Within r2SCAN+rVV10 shifted to the HSE06 gap, Hg3GeS2F6 (#164) is found to have a threshold energy for direct absorption of 1 per micrometer of 4.56 eV, a calculated onset–gap separation (E_onset − E_gap) of 0.35 eV, a threshold energy for direct absorption of 10 per micrometer of 4.91 eV, an absorption coefficient at 589 nm from direct transitions of 0.00 per μm and an ideal solar cell efficiency for a 0.5 μm thick absorber with direct absorption only of 0.0 %.
Zr5InSb2 (#140) was studied in DFT (r2SCAN), where its calculated E_g^SOC equals 0.00 eV.
RhPd2Sb6 (P-31m) was studied in DFT (r2SCAN), where its unscreened Drude plasma energy equals 3.78 eV, its minimum unscreened ħω_p over polarizations equals 3.61 eV, its lowest plasmon energy equals 16.02 eV, its negative of the ratio of the real to the imaginary part of the permittivity at 633 nm equals 0.03, its percentage of solar radiation absorbed by an opaque slab equals 38 % and its luminous transmittance T_lum for a 10 nm thin film equals 14 %.
Within DFT (r2SCAN), Hf3IrN (#63) is found to have a C11 of 285 GPa, a C12 of 166 GPa, a C13 of 137 GPa, a C22 of 297 GPa, a C23 of 141 GPa and a C33 of 345 GPa.
Within DFT (r2SCAN), Ti3Rh2Pd3 (#189) is found to have an average volume per atom of 15.2 A^3/atom.
La2ZnO4 (#12) was studied in DFT (r2SCAN), where its electron DOS mass m_de equals 0.58 m0, its conduction-band effective DOS at 300 K equals 1.1e+19 per cm³, its energy difference between the first and second conduction bands equals 1.08 eV, its effective mass (holes) equals 3.1 m0, its hole density-of-states effective mass equals 5.4 m0 and its N_v at 300 K equals 3.1e+20 per cm³.
Within r2SCAN shifted to the HSE06 gap, Sr11Ge4N6 (#125) is found to have an ordinary refractive index at 589 nm of 2.53 and a refractive index along the c axis at 589 nm of 2.71.
FeNb2Se6 (C2/m) was studied in r2SCAN+rVV10, where its C46 equals -6.9 GPa.
Ni3PtSe8 (#166) was studied in r2SCAN+rVV10, where its principal EFG component V_zz at the Ni site equals 1.31 ×10²¹ V/m², its nickel electric field gradient (EFG) asymmetry parameter equals 0.49, its magnitude of C_Q(Ni) equals 5.14 MHz and its highest pure quadrupole resonance frequency of nickel equals 2.67 MHz.
Within DFT (r2SCAN), Zr4NiC3 (#194) is found to have a per-atom electron population of the occupied Zr(4d) states of 2.9, a per-atom electron population of the occupied Ni(3d) states of 8.9, an occupied Ni 3d band center relative to the Fermi level of -1.88 eV, a per-atom electron population of the occupied C(2p) states of 3.3 and an occupied C 2p band center relative to the Fermi level of -2.86 eV.
Ca4ZnIn2 (#166) was studied in DFT (r2SCAN), where its unscreened Drude plasma energy equals 2.61 eV, its minimum unscreened ħω_p over polarizations equals 2.42 eV, its lowest plasmon energy equals 10.22 eV, its negative of the ratio of the real to the imaginary part of the permittivity at 633 nm equals 0.07, its percentage of solar radiation absorbed by an opaque slab equals 43 % and its luminous transmittance T_lum for a 10 nm thin film equals 34 %.
Hf3Pd12Ga (#123) was studied in DFT (r2SCAN), where its density of electronic states at ε_F equals 0.13 per eV per atom.
Within r2SCAN+rVV10, 119Sn Mössbauer spectroscopy of TlSnPS4 (#33) is found to have a Sn Mössbauer isomer shift with respect to CaSnO3 or SnO2 of 3.83 mm/s, a Mössbauer quadrupole splitting of tin of 0.60 mm/s, a principal EFG component V_zz at the Sn site of -7.15 ×10²¹ V/m² and a tin electric field gradient (EFG) asymmetry parameter of 0.30.
Within DFT (r2SCAN), MoRhPd2 (#99) is found to have a G of 96.1 GPa, a Young's modulus of 252 GPa, a Poisson ratio (ν) of 0.31, a mass per unit volume of 11.6 g/cm3, a B of 219 GPa and a universal anisotropy index A^U of 0.62.
Within DFT (r2SCAN), RhAg7 (Fm-3m) is found to have a nearest-neighbour Ag–Ag distance of 2.87 angstrom and a minimum Rh–Ag interatomic distance of 2.87 angstrom.
Within r2SCAN+rVV10, Tl2Ba2USe6 (#12) is found to have a calculated minimum direct band gap of 0.92 eV and a calculated E_g^SOC of 0.77 eV.
Sc6RhZn2 (#71) was studied in DFT (r2SCAN), where its 400–700 nm absorption cross section per volume of a sphere in water in the small-particle limit equals 21 μm²/μm³ and its 700–1350 nm absorption cross section per volume of a sphere in water in the small-particle limit equals 4.8 μm²/μm³.
Within r2SCAN+U+rVV10, CsBa2VCl8 (#10) is found to have an energy above hull (E_hull) of 64 meV atom⁻¹ and a mass per unit volume of 3.35 g/cm3.
Within DFT (r2SCAN), CaCoGa3 (C2/m) is found to have an average volume per atom of 17.6 A^3/atom.
LiYMo3O8 (#156) was studied in r2SCAN+U, where its conduction-band effective mass parallel to the ab plane equals 5.3 m0 and its m_e*[001] equals 13 m0.
Rb3Sc2UTe6 (C2/m) was studied in hybrid DFT (HSE06), where its calculated minimum direct band gap equals 1.26 eV.
Sr3SbN (#194) was studied in r2SCAN with spin–orbit coupling, where its valence-band spin splitting equals 0.00 meV, its linear spin-splitting coefficient for holes equals 0.00 eV Å, its conduction-band spin splitting Δ_c equals 0.00 meV and its conduction-band spin-splitting constant α equals 0.00 eV Å.
Within DFT (r2SCAN), elpasolite Rb2KBiF6 is found to have a formation energy of -2.80 eV atom⁻¹.
Nb2Pd (P4/nmm) was studied in DFT (r2SCAN), where its principal EFG component V_zz at the Pd site equals -7.79 ×10²¹ V/m², its palladium electric field gradient (EFG) asymmetry parameter equals 0.00, its magnitude of C_Q(Pd) equals 124 MHz and its highest pure quadrupole resonance frequency of palladium equals 37.3 MHz.